First-principles data

formula  space group  system  theory  theoretical E_gap [eV]
Cu₀.₅Ag₀.₅InTe₂  I4̄2d  chemically disordered alloy  HSE06  1.00
Sr₀.₉₃₃Ag₀.₀₆₇O  Fm3̄m  chemically disordered alloy  HSE06  1.17
Fe1.75In0.25O3  R-3c  random alloy  HSE06  3.41
Si₀.₆₂₇Ge₀.₃₇₃  Fd3̄m  chemically disordered alloy  HSE06  1.08
ThS₃  P2₁/m  -  r2SCAN+rVV10  2.20
Ti₀.₇₅Sn₀.₂₅S₂  Fd3̄m  chemically disordered alloy  HSE06  0.96
Al0.5Ir0.5F3  R-3c  random alloy  HSE06  3.80
ZnSn₀.₈₇₅Ge₀.₁₂₅As₂  I4̄2d  chemically disordered alloy  HSE06  0.78